{"formula": "bixbyite In2O3", "sg": "Ia-3", "case": "N on O's site next to a vacancy of In, charge 0, spin 1, on the In site with 6 O at a mean 2.19 Å, about C1 symmetry, nucleus: In with 5 O at 2.10 to 2.20 Å and 1 N at 2.54 Å, 2.54 Å from the atom with the most spin", "xc": "PBEsol on HSE06 geometries", "quadrupole coupling eQVzz/h of ¹¹⁵In [MHz]": 254, "net spin on the atom (in its Voronoi cell) [electrons]": 0.035}
{"formula": "polar o-HfO₂ co-doped on the cation sublattice with Y (6.25%) and Nb (6.25%)", "case": "(001) film, -2% biaxial strain, one Hf₂₈Y₂Nb₂O₆₄ SQS, lowest-barrier unconstrained switching path found, 32 f.u.", "xc": "r2SCAN+rVV10", "volume per cation site (at the transition state) [Å³]": 32.57, "calculated band gap (at the transition state) [eV]": 3.59}
{"formula": "Ta(NtBu)(NEt2)3 adsorbed on hydroxylated rutile SnO2(110), with 4.7 terminal OH and 4.7 bridging OH per nm²", "case": "molecular adsorption, coverage 0.58 nm⁻²", "xc": "r2SCAN+rVV10", "remark": "the gap nearly closes, so it's sensitive to the cell and method; at best metastable, as a reacted form is lower in r2SCAN+rVV10", "net Bader charge on the adsorbate [e]": 0.09, "vacuum level shift on adsorption [eV]": -0.17}
{"formula": "WSi₂", "sg": "No. 139", "case": "He at an interstitial site (Heᵢ), at 1 bar He, assuming no compound formation", "xc": "PBEsol on rescaled r2SCAN geometries", "remark": "not checked against measurements", "log10 of the solubility in He atoms per host atom (100 °C)": -80.6, "log10 of the solubility in He atoms per host atom (400 °C)": -47.7, "log10 of the solubility in He atoms per host atom (800 °C)": -32.5}
{"formula": "SnF₄(001)", "case": "ligand transfer F* + TiCl4 → Cl* + TiFCl3, which hands Cl to a top Sn atom (originally bonded to 6 F; already with 1 Cl in place of as many F), 1.65 nm² supercell", "xc": "transition-state theory on rev-vdW-DF2//r2SCAN+rVV10", "remark": "r2SCAN+rVV10 missed its lab check on barriers; a lower path may exist; the products lie above the transition state; the saddle may be that of another motion", "log10 of the rate of crossing the barrier in s⁻¹ (from the gas at 1 Torr, per free site, 150 °C)": -3.1, "log10 of the rate of crossing the barrier in s⁻¹ (from the gas at 1 Torr, per free site, 250 °C)": -2.6, "log10 of the rate of crossing the barrier in s⁻¹ (from the gas at 1 Torr, per free site, 350 °C)": -2.3, "log10 of the rate constant of crossing the barrier in s⁻¹ (from the adsorbed state, 150 °C)": 6.3, "log10 of the rate constant of crossing the barrier in s⁻¹ (from the adsorbed state, 250 °C)": 7.1, "log10 of the rate constant of crossing the barrier in s⁻¹ (from the adsorbed state, 350 °C)": 7.7}
{"formula": "polar Pca2₁ phase of HfO₂ with 6.25 cat.% Sr and compensating vacancies on 3.12% of O sites", "case": "biaxially strained (-2%) (001) film, single Hf₃₀Sr₂O₆₂ SQS, coherent polarization reversal by exchange of the polar and nonpolar spacer layers", "xc": "LDA", "remark": "not checked against measurements", "switching barrier [meV per formula unit]": 76.5, "energy of the reversed state relative to the start, with the dopants left in place [meV per formula unit]": 68.9, "spontaneous polarization (half the charge switched along c) [μC/cm²]": 53.8}
{"formula": "HfZrO₄", "sg": "No. 7", "case": "Ti-for-Hf substitution neighboring an Al-for-Hf substitution (TiHf–AlHf), polar orthorhombic phase, Hf and Zr in alternate (001) planes, charge -2, spin 1/2, about C1 symmetry, nucleus: Al with 6 O at 1.89 to 2.10 Å, part of the defect, 3.61 Å from the atom with the most spin", "xc": "r2SCAN on HSE06 geometries", "quadrupole coupling eQVzz/h of ²⁷Al [MHz]": -6.11, "net spin on the atom (in its Voronoi cell) [electrons]": 0.000}
{"formula": "gallium zinc oxide (amorphous, 2 Ga per 1 Zn)", "case": "Ga atom (neighbours O at 1.90, 1.91 and 1.97 Å; nearest metal Zn at 2.87 Å; 4.04 Å from the defect) with the most spin in its sphere at an O vacancy holding one H (charge 0; as H on metal; the missing O was bonded to 2 Ga and 1 Zn; nearest metals Ga at 1.8 Å, Ga at 1.8 Å, Zn at 2.2 Å, Ga at 3.0 Å and Zn at 3.1 Å)", "xc": "HSE06 on r2SCAN geometries", "remark": "a learned potential made the glass; this form is never the stable one in HSE06", "net s spin on the atom (in its PAW sphere) [electrons]": 0.215, "net p spin on the atom (in its PAW sphere) [electrons]": 0.129, "net d spin on the atom (in its PAW sphere) [electrons]": 0.000}
{"formula": "bulk solid SeOF₂", "case": "molecular crystal, space group Pca21, 4 formula units per primitive cell", "xc": "r2SCAN+rVV10//rev-vdW-DF2", "remark": "the same calculation in rev-vdW-DF2 missed its lab check on differences between like compounds; the crystal's bond lengths may be wrong, to judge by measurements", "static sublimation energy (no vibrations) [kJ/mol]": 77.0, "sublimation enthalpy at 298 K [kJ/mol]": 72.3}
{"formula": "transition state of the gas-phase abstraction Rh(Me-amd)(CO)2 + O → Rh(CH3NC(CH3)NCH2)(CO)2 + OH", "case": "triplet path; Me-amd: N,N'-dimethylacetamidinate", "xc": "ωB97X-D3(BJ)", "C-H distance (breaking bond) [Å]": 1.29, "C-H Mayer bond order (breaking bond)": 0.60, "O-H distance (forming bond) [Å]": 1.26, "O-H Mayer bond order (forming bond)": 0.42}
{"formula": "uncovered (111) face of rhodium", "case": "Cl atom (in Cl2Si; bonded to Si) of reacted SiHCl3 (split into Cl2Si (on Rh), H (on Rh) and Cl (on Rh)), adsorbed at an areal density of 1.01/nm²", "xc": "RPBE ΔSCF on r2SCAN+rVV10 geometries", "remark": "not checked against measurements; other products may be lower", "core-level Cl 2p3/2 binding-energy shift (relative to Cl bonded to Si in gaseous SiHCl3, after adding the adsorbate-free surface's work function) [eV]": -2.60}
{"formula": "wurtzite-type ZnO with sodium substituted on 16.7% and yttrium on 16.7% of the cation sites", "case": "zero stress, one Zn₃₂Na₈Y₈O₄₈ SQS supercell, coherent switching path through the planar layered-hexagonal structure", "xc": "HSE06 on r2SCAN+rVV10 geometries", "remark": "not checked against measurements", "switching barrier [meV per formula unit]": 51.7}